DFT results

Q: What does DFT-PBEsol give for rhombohedral HfZnO3 (space group R3c, No. 161)?
A: The length of lattice vector a is 5.264 Å, the unit-cell parameter c is 14.27 Å, the density ρ is 8.491 g cm⁻³, the mean NN distance is 2.003 Å and the average distance d_avg from Hf to the 6 nearest atoms is 2.078 Å.

Task: estimate the r2SCAN+D3(BJ) result for brucite-type H2CdO2.
Answer: length of lattice vector a 3.512 Å, unit-cell parameter c 4.565 Å, density ρ 4.987 g cm⁻³, mean NN distance 1.236 Å and mean interlayer spacing ⟨d⟩ 4.565 Å
Experimentally, H2CdO2 (P-3m1) has a = 3.495, c = 4.711 Å (C6) and a density of 4790 kg/m³ (trigonal, 288 K).